formula  space group  functional  mean distance from the K site to its 8 nearest neighbours [Å]
KRbBi2F8  P2/m, monoclinic  PBEsol  2.798